First-principles data

Crystal & Space group & Case & Theory & Remark & Result \\
\hline
aqueous-phase scission of the germanium–silicon bond in Ge(SiH$_{3}$)(OH)$_{2}$-SiH$_{3}$ (a molecular model for SiGe) by the HF$_{2}$⁻ ion & - & no further explicit waters, etchant at 1 mol/L, associative path & PBE0-D3(BJ)/SMD//B3LYP-D4 & this method missed its lab check; the change with temperature is unreliable; with so few waters the separated reactants lie too high, so the etchant seems too reactive; ωB97M-V's barriers for Ge and SiGe are far above those from measured etch rates & per-bond log10 TST rate (rate in s⁻¹) for 1 M etchant at T = 80 °C -5.9 \\
the reaction MoF5(g) + 13/4 SiH4(g) → MoSi2(s) + 5/4 SiF4(g) + 13/2 H2(g) & - & - & ωB97M-V with measured sublimation enthalpies and rev-vdW-DF2's formation energy of the solid & this method missed its lab check & reaction enthalpy ΔH at T = 298 K -9.06 eV \\
amorphous SiCN:H dielectric whose H atomic fraction is 39% (represented by Si$_{36}$N$_{22}$C$_{28}$H$_{54}$) & - & reaction Si-CH3 + HBr → Si-Br + CH4 of one molecule with one Si-CH3 bond, at one 1.87 Å bond picked as typical, with the attacked Si bonded to 1 H and 3 C, and the leaving C to 3 H and 1 Si at angles of 105°, 113° and 114° to the bond, before the molecule comes & r²SCAN+rVV10 & the glass is a bond-switching model & partial charge of the attacked silicon from Bader analysis 2.74 e; AIM charge on the departing carbon atom -0.72 e \\
Ge in place of one W atom 1.5 Å below the W(100) surface & - & - & BEEF-vdW on rescaled rev-vdW-DF2 geometries & the same calculation in rev-vdW-DF2 missed its lab check on pure metals & substitutional formation energy E$_{form}$ (Ge supplied by solid germanium, W removed to solid tungsten) 1.21 eV; impurity segregation energy, E(this site) − E(same site type 4.6 Å deep) -0.37 eV \\
β-trisilicon tetranitride & - & substitutional Ge impurity at the N site, charge +1, on the N site with 3 Si at 1.73 Å, atom: N with 3 Si at 1.85 Å and 1 Ge at 2.16 Å, 2.2 Å from the defect & r²SCAN ΔSCF & such values missed their lab check & N 1s core-level shift relative to the same site in the perfect crystal 1.78 eV; N 1s core-level binding energy shift relative to the average over N sites in the perfect crystal 1.48 eV; N 1s BE shift due to initial-state effects, relative to the same lattice site in the pristine bulk 2.39 eV; ΔE$_{B}$(N 1s) due to final-state effects (vs. the same site in the pristine host) -0.61 eV \\
B-ditantalum pentoxide & - & As at an interstitial site, under the most favourable growth conditions for the dopant, Δμ_As = 0 eV relative to the elemental phase & r²SCAN with HSE06 band edges & a lower state may be missing; the defect may not keep this charge in a larger cell; not checked against measurements & ΔE$_{f}$(q = -2) with the Fermi energy at the VBM 13.41 eV \\
O vacancy near the amorphous SiO$_{2}$/amorphous InGaZnO$_{4}$ interface (model 2) & - & layer: amorphous InGaZnO$_{4}$, distance from interface 1: 0.5 Å, bonded atoms: 1 In + 1 Si + 1 Zn & TASK & one site in one model; a metastable level in HSE06; the glass itself may hold the carrier; includes a wider rearrangement of the stack; not converged with the cell's size; the same calculation in HSE06 missed its lab check & +1/0 CTL referenced to the VBM of amorphous InGaZnO$_{4}$ 1.70 eV \\
bare molybdenum(110) & - & TaCl5 adsorbed, 1.12 nm² supercell & r²SCAN+rVV10 & - & ΔE$_{ads}$ for the molecularly adsorbed state (negative = stable) -4.76 eV \\
amorphous SiO$_{2}$ surface with an OH density of 4.1 nm⁻² & - & reaction O-H* + Hf(NEtMe)4 → O-Hf(NEtMe)3* + HNEtMe (Hf(NEtMe)4 = tetrakis(ethylmethylamido)hafnium) at a full inhibitor layer of acetic acid (bound by AcOH + OH* → C2H3O2* + H2O; 3.4 per nm²), 10 Pa gas pressure, 1.45 nm² cell & transition-state theory on r²SCAN+rVV10 & not checked against measurements; from a constrained structure, not a true saddle; one patch of a glass that a learned potential made; the slab has a lower form; with estimated vibrations & log10 of the net rate per site in s⁻¹ at 150 °C, for this reaction in the absence of competing ones -3.1; log10 of the net rate per site in s⁻¹ at 250 °C, for this reaction in the absence of competing ones -4.0; log10 of the net rate per site in s⁻¹ at 350 °C, for this reaction in the absence of competing ones -4.6 \\
InGaZnO$_{4}$ in a low-density amorphous state at 5.24 g/cm³ & - & Zn atom (bonded to 4 O; 2.77 Å from the defect) at interstitial H (charge -1; as a hydroxyl; nearest metals In at 2.5 Å, In at 2.7 Å, Zn at 2.8 Å, In at 2.8 Å and In at 3.1 Å) & r²SCAN & not checked against measurements; a learned potential made the glass; metals trap two of the electrons, and in HSE06 such forms are almost never as stable as charge +1; includes a lasting rearrangement of the glass; without the cell's charged background, about 0.2 eV higher per unit of positive charge; with the core hole its sign may differ & Zn 1s binding energy shift without final-state effects, relative to the Zn average in the defect-free film 0.41 eV; initial-state ΔBE(Zn 1s) vs. the same atom without the defect -0.09 eV \\
F adsorbed on clean InP(110), coverage 1.4 nm⁻² & - & 1.47 nm² surface cell & r²SCAN+rVV10 & - & initial-state mean Bader charge of the surface phosphorus atoms that go on to bond 1 added F -0.82 e; mean Bader charge of surface P bonded to 1 added F, after modification 0.19 e; mean interatomic distance, prior to modification, along the P–In back bonds that stay intact, for surface P binding 1 added F 2.528 Å; avg. P-In back bond length, modified surface, intact bonds, surface P with 1 added F 2.598 Å \\
gaseous SiMe3(OCH2CF3) & - & name: trimethyl(2,2,2-trifluoroethoxy)silane & ωB97X-D3(BJ) & - & zero point energy (ZPE) 4.364 eV \\
nickel monosilicide & Pnma, orthorhombic & Mg at an interstitial site & PBEsol on r²SCAN geometries & not checked against measurements; it pushes an atom of Ni off its site & solution energy of Mg relative to bulk Mg 3.01 eV \\
clean TiN(100) & - & reaction [C2H6N]* + Mo(C6H6)2 → [C2H6N]Mo(C6H6)* + C6H6 at a full inhibitor layer of bis(dimethylamino)dimethylsilane (bound by SiMe2(NMe2)2 → SiC4H12N* + C2H6N*; 1.1 per nm²), less one molecule per cell,, 1.78 nm² supercell & optB88-vdW//r²SCAN+rVV10 & not checked against measurements; a structure isn't fully relaxed; its electronic state is in doubt & reaction energy before product desorption, relative to the separated reactants -1.33 eV; energy of the separated products relative to the separated reactants -0.72 eV \\
4H-SiC & P63mc & I on C's site, 4H polytype, hexagonal (h) C site, charge +3, no free-carrier scattering, averaged over directions & HSE06 (partly with r²SCAN force constants) + T-matrix and Boltzmann transport & the same calculation in r2SCAN missed its lab check on dopants that give free carriers; the defect's scattering is probably a little low; from a small supercell, whose images affect the defect strongly & defect density required to reduce the lattice thermal conductivity by 10% at 300 K 9.2e+17 cm^-3; defect density required to reduce the lattice thermal conductivity by 50% at 300 K 2.8e+19 cm^-3 \\
TiI4 on a distorted clean cubic TaN(100) surface & - & coverage 0.65 per nm², intact & r²SCAN+rVV10 & distant slab atoms move, so it may depend on the cell's size; the thin slab distorts; the surface is metastable, as it has a lower form & shortest I-Ta bond length between adsorbate and surface 2.83 Å; shortest Ti-Ta bond length between adsorbate and surface 2.81 Å; shortest Ti-N bond length between adsorbate and surface 2.02 Å; largest Δr(I–Ti) upon adsorption 0.326 Å \\
diamond cubic Si & Fd-3m & interstitial As, charge 0, spin 1/2, about Cs symmetry, nucleus: Si with 4 Si at 2.36 Å, 5.29 Å from the atom with the most spin, mean of 2 alike & HSE06 & the isotropic part lacks core polarization & ²⁹Si a$_{iso}$ -14.9 MHz; ²⁹Si anisotropic HFCC A$_{aniso}$ (A∥ = A$_{iso}$ + 2A_aniso) -1.02 MHz \\
(0001) face of bare cobalt & - & ordered monolayer of the phosphonic acid C6H7O3P (R-PO(OH)2 → RPO3* + H2, R = phenyl), 3.17 molecules/nm², 1 per cell & r²SCAN+rVV10 on rev-vdW-DF2 geometries & this kind of calculation missed its lab check; such changes were mostly too negative & WF shift vs. uncoated substrate -1.72 eV \\
N_O at the head-to-tail 90° (011) DW in o-Hf$_{0.5}$Zr$_{0.5}$O$_{2}$ (Pca21) & - & a twin that exchanges b and c, by the operation (a,c,b), cations ordered in planes that alternate along a, charge -1, defect at (0.25, 0.75, 0.75) of the non-polar parent's cell, 3-fold O site, one defect per 75 Å² of wall, wall moving with oxygen staying in its cation tetrahedron & r²SCAN on r²SCAN+rVV10 geometries & not checked against measurements; the periodic cell distorts the wall's potential step; the wall slides freely from some places; uncorrected for its images' field, which can attract the wall & overall barrier to wall passage through the defect, lower-barrier direction 0.157 eV; overall migration barrier of the domain wall past the defect in the harder direction 0.187 eV \\
clean (111) surface of Ir & - & reaction Cl* + H* → HCl (ligand's removal by adsorbed hydrogen; following HCl → Cl* + H*), 1.02 nm² surface cell & r²SCAN+rVV10 & not checked against measurements & E$_{a}$ 1.25 eV; activation energy of the reverse reaction starting from the adsorbed products 0.04 eV; energetic span δE, max(E$_{j}$ − E$_{i}$) with state j after state i, desorption included 1.55 eV \\
nonpolar o-phase (Pbcn) HfO$_{2}$ (100) film with 6 layers of metal ions and vacuum on both sides & - & indexing cell: 4.9 × 5.7 × 5.2 Å, in-plane lattice: relaxed, reference area: as cut, surfaces: bare & r²SCAN on r²SCAN+rVV10 geometries & not checked against measurements & surface formation energy (mean of both faces) 2.03 J m⁻²; E$_{rel}$ (reference: bulk monoclinic P21/c) 719.2 meV per cation; parent-crystal ΔE vs. bulk monoclinic (P21/c) 92.7 meV per cation; magnitude of the vacuum-level offset between the two faces 0.00 eV \\
gas-phase dissociative ionization e⁻ + phenol → C6H5O⁺ (SMILES Oc1[c]cccc1) + H + 2 e⁻ & - & - & PBE0-D3(BJ)//ωB97X-D3(BJ) & - & thermochemical threshold E$_{th}$(0 K) 13.04 eV \\
(10$\bar{1}$0)-plane 180° domain wall of wz-CdSe & - & IDB* boundary on {10-10}, +3% equibiaxial strain ⊥ c & LDA on r²SCAN+rVV10 geometries & not checked against measurements & wall energy 84.1 mJ/m²; domain-wall sideways-motion barrier per unit area (entire wall advancing one step) 148.6 mJ/m² \\
clean (111) surface of rhodium & - & surface Rh atom (bonded to 9 Rh, and to 2 Si of the adsorbate; 0.2 Å above the adsorbate-free surface's top heavy atom) beside reacted Si2Cl6 (split into 2 × Cl2Si (on Rh) and 2 × Cl (on Rh)), surface concentration Γ = 1.01 nm⁻² & RPBE ΔSCF on r²SCAN+rVV10 geometries & its lab check passed, but had no case like this; other products may be lower & Fermi-referenced Rh 3d5/2 XPS binding energy calibrated to a single measured peak 307.36 eV; Rh 3d5/2 core-level shift with respect to the substrate line 0.14 eV \\